Calculated properties

[r2SCAN+D3(BJ)-ATM] cubic K2NaAlF6(110) slab in Fm-3m, d_slab = 11.5 Å: ionization potential = 7.88 eV
[PBE] Ir2GaPb in P-6m2, (11-20) surface, 7.9 Å film: surface energy per unit area = 1.16 J/m²
[PW91] orthorhombic HfTaMoNb2C5 in Imm2: E_f = -0.61 eV/atom
[PET-MAD-S 1.6 (machine-learned potential)] trigonal SnSi3Ge4 in P3m1, neutral tin self-interstitial (Sn(i)), pure-element reservoirs, 32-atom supercell: formation energy E_f = 3.35 eV